Simulation summary

[r2SCAN] orthorhombic Ba3HfTi2O9 in Amm2, (010) plane strained biaxially by -2.25%: longest distance from Hf to its first shell of neighbours = 2.059 Å, strain normal to the (010) plane = 1.244 %
[r2SCAN] orthorhombic Nb3HfO8 in Pmmm, uniaxially strained by +1% along [100]: longest distance from Hf to its first shell of neighbours = 2.067 Å, mean transverse strain = -0.342 %
[r2SCAN+rVV10] monoclinic HfSnPt2S8 in P2/m, (001) plane strained biaxially by +2%: longest distance from Hf to its first shell of neighbours = 2.581 Å, strain normal to the (001) plane = -2.504 %
[r2SCAN] orthorhombic HfZrNi2Au in Cmmm, (001) plane strained biaxially by -1%: longest distance from Hf to its first shell of neighbours = 2.656 Å, strain normal to the (001) plane = 1.169 %
[r2SCAN] triclinic ordered Hf0.5Ti0.5Nb0.5Ta0.5C2 in P-1, (100) plane strained biaxially by -1.6%: longest distance from Hf to its first shell of neighbours = 2.264 Å, strain normal to the (100) plane = 0.905 %
[PBEsol] orthorhombic Sc3HfCo4 in Pmmm, (001) plane strained biaxially by -1.5%: longest distance from Hf to its first shell of neighbours = 2.634 Å, strain normal to the (001) plane = 1.357 %
[r2SCAN] TiHf2TaSi4 in Pmmm, +0.75% uniaxial strain along [100]: longest distance from Hf to its first shell of neighbours = 3.036 Å, mean transverse strain = -0.217 %
[r2SCAN] Hf2NbAl in Cmcm, -1% uniaxial strain along [001]: longest distance from Hf to its first shell of neighbours = 3.319 Å, mean transverse strain = 0.296 %